1. Bi4As2S3 [Pnma]: HSE06+D3 volume per atom 26.3 Å^3/atom
2. AgF3Ge [R3m]: r²SCAN volume per atom 16.9 Å^3/atom
3. NbCoB [Pmmn]: r²SCAN volume per atom 11.0 Å^3/atom
4. Ni3Pd4 [I4/mmm]: r²SCAN volume per atom 13.2 Å^3/atom
5. Cl6NiRu [R-3]: r2SCAN+U+rVV10 volume per atom 20.1 Å^3/atom
6. Al4FeGa2La [P4/mmm]: PBEsol volume per atom 17.8 Å^3/atom
7. Zn2Ti2O5 [P21/m]: r2SCAN+U volume per atom 10.8 Å^3/atom
8. Ru2WO6 [P21/c]: r²SCAN volume per atom 10.4 Å^3/atom
9. AuCo3O6 [C2/m]: r2SCAN+U volume per atom 12.3 Å^3/atom
10. Mg3N3Sc [Pnma]: r²SCAN volume per atom 12.5 Å^3/atom
11. NTi3 [Cmmm]: r²SCAN volume per atom 13.7 Å^3/atom
12. Cu2NiS5W [Cmcm]: r2SCAN+rVV10 volume per atom 16.9 Å^3/atom